{"compound": "TiZr3S6Se2", "space_group": "R-3m", "method": "PBEsol", "formation energy from the elements [eV/atom]": -1.46}
{"compound": "CrPt6Ga", "space_group": "P4/mmm", "method": "OFR2", "remark": "doubtful: it includes the strain energy of another functional's geometry", "formation energy from the elements [eV/atom]": -0.34}